Calculations on tetrakis(dimethylamido)hafnium adsorbed on a full inhibitor layer of butyltrihydroxysilane (bound by Si(nBu)(OH)3 + H* → SiC4H11O2* + H2O; 2.8 per nm²), less one molecule per cell, on amorphous SiO2 with 4.1 OH per 100 Å² of surface (1.45 nm² supercell) with transition-state theory on HSE06-D3(BJ)//r²SCAN+rVV10 (remark: not checked against measurements; a better pose may have been missed; one patch of a glass that a learned potential made; the slab has a lower form; with estimated vibrations) yield a log10(k_des/s⁻¹) for molecular desorption at 150 °C of 11.4.
With transition-state theory on optB88-vdW//r²SCAN+rVV10, we obtain for H2O adsorbed on a full inhibitor layer of (dimethylamino)trimethylsilane (bound by SiMe3(NMe2) + H* → SiC3H9* + C2H7N; 2.0 per nm²) on β-Si3N4(0001) with 6.0 OH and 6.0 NH per nm² (1.50 nm² cell) (remark: r2SCAN+rVV10 missed its lab check on layers' densities and losses; the slab has a lower form) a log10(k_des/s⁻¹) for molecular desorption at 150 °C of 12.5.
With transition-state theory on rev-vdW-DF2//r²SCAN+rVV10, we obtain for H2 adsorbed on NH-terminated TiN(111) (a full NH monolayer on the sites of the next N layer) (0.93 nm² supercell) (remark: not checked against measurements) a log10(k_des/s⁻¹) for molecular desorption at 250 °C of 13.0, a log10(k_des/s⁻¹) for molecular desorption at 350 °C of 13.0 and a log10(k_des/s⁻¹) for molecular desorption at 450 °C of 12.9.
With transition-state theory on r²SCAN+rVV10, we obtain for (cyclopentadienyl)tris(dimethylamido)hafnium adsorbed on a full inhibitor layer of methanesulfonic acid (bound by MeSO3H → CH3SO3* + ½ H2; 5.4 per nm²) on bare Cu(111) (1.48 nm² cell) (remark: not checked against measurements; the reference layer relaxed to a lower form; with estimated vibrations) a log10(k_des/s⁻¹) for molecular desorption at 150 °C of 11.6.
Calculations on MoO2Cl2 adsorbed on a full inhibitor layer of (diethylamino)trimethylsilane (bound by SiMe3(NEt2) + H* → SiC3H9* + C4H11N; 2.7 per nm²) on amorphous Al2O3 with 7.2 OH per 100 Å² of surface (1.11 nm² supercell) with transition-state theory on optB88-vdW//r²SCAN+rVV10 (remark: not checked against measurements; one patch of a glass that a learned potential made; the slab has a lower form; with estimated vibrations) yield a log10(k_des/s⁻¹) for molecular desorption at 250 °C of 12.2.
With transition-state theory on optB88-vdW//r²SCAN+rVV10, we obtain for H2 adsorbed on Si(100) (2×1) reconstructed surface with every dimer atom capped by one H (1.18 nm² supercell) (remark: not checked against measurements) a log10(k_des/s⁻¹) for molecular desorption at 150 °C of 12.6, a log10(k_des/s⁻¹) for molecular desorption at 250 °C of 12.6, a log10(k_des/s⁻¹) for molecular desorption at 350 °C of 12.6 and a log10(k_des/s⁻¹) for molecular desorption at 450 °C of 12.5.
Calculations on Mo(CO)6 adsorbed on a full inhibitor layer of octylphosphonic acid (bound by OctPO3H2 → PC8H18O3* + ½ H2; 5.4 per nm²), less one molecule per cell, on W(110) (clean surface) (1.48 nm² supercell) with transition-state theory on rev-vdW-DF2//r²SCAN+rVV10 (remark: not checked against measurements; the reference layer relaxed to a lower form; with estimated vibrations) yield a log10(k_des/s⁻¹) for molecular desorption at 150 °C of 12.8.
With transition-state theory on optB88-vdW//r²SCAN+rVV10, we obtain for HfI4 adsorbed on a full inhibitor layer of trimethoxy(propyl)silane (bound by Si(nPr)(OMe)3 + H* → SiC5H13O2* + CH4O; 2.5 per nm²) on amorphous HfO2 with 6.7 OH per nm² (1.19 nm² cell) (remark: not checked against measurements; one patch of a glass that a learned potential made; with estimated vibrations) a log10(k_des/s⁻¹) for molecular desorption at 150 °C of 10.3, a log10(k_des/s⁻¹) for molecular desorption at 250 °C of 11.8 and a log10(k_des/s⁻¹) for molecular desorption at 350 °C of 12.7.
With transition-state theory on optB88-vdW//r²SCAN+rVV10, we obtain for tetrakis(ethylmethylamido)hafnium adsorbed on a full inhibitor layer of 3-hexyne (bound by hexyne → C6H9* + ½ H2; 3.2 per nm²), less one molecule per cell, on Ru(0001) (clean surface) (1.57 nm² supercell) (remark: not checked against measurements; with estimated vibrations) a log10(k_des/s⁻¹) for molecular desorption at 150 °C of 10.7 and a log10(k_des/s⁻¹) for molecular desorption at 250 °C of 12.6.
With transition-state theory on optB88-vdW//r²SCAN+rVV10, we obtain for tetrakis(dimethylamido)hafnium adsorbed on a full inhibitor layer of (dimethylamino)trimethylsilane (bound by SiMe3(NMe2) + H* → SiC3H9* + C2H7N; 2.7 per nm²) on amorphous WO3 with 4.1 OH per nm² (a model of tungsten's native oxide) (1.46 nm² cell) (remark: not checked against measurements; one patch of a glass that a learned potential made; with estimated vibrations) a log10(k_des/s⁻¹) for molecular desorption at 150 °C of 9.5, a log10(k_des/s⁻¹) for molecular desorption at 250 °C of 11.3 and a log10(k_des/s⁻¹) for molecular desorption at 350 °C of 12.6.
Calculations on Ge2H6 adsorbed on Si0.5Ge0.5(100)-(2×1), with one H on each dimer atom (1.22 nm² cell) with transition-state theory on HSE06-D3(BJ)//r²SCAN+rVV10 (remark: not checked against measurements; one random arrangement of the alloy) yield a log10(k_des/s⁻¹) for molecular desorption at 150 °C of 10.4, a log10(k_des/s⁻¹) for molecular desorption at 250 °C of 11.4, a log10(k_des/s⁻¹) for molecular desorption at 350 °C of 12.1 and a log10(k_des/s⁻¹) for molecular desorption at 450 °C of 12.6.
Calculations on an inhibitor layer of pyridine (bound by pyridine → pyridine*) on hydroxylated m-ZrO2(-111) with 4.5 bridging OH/nm² (1.33 nm² supercell, coverage of 0.8 molecules/nm²) with transition-state theory on HSE06-D3(BJ)//r²SCAN+rVV10 (remark: r2SCAN+rVV10 missed its lab check on layers' densities and losses; this layer may not form) yield a log10(k_des/s⁻¹) for molecular desorption at 150 °C of 3.4, a log10(k_des/s⁻¹) for molecular desorption at 250 °C of 6.0, a log10(k_des/s⁻¹) for molecular desorption at 350 °C of 7.8 and a log10(k_des/s⁻¹) for molecular desorption at 450 °C of 9.0.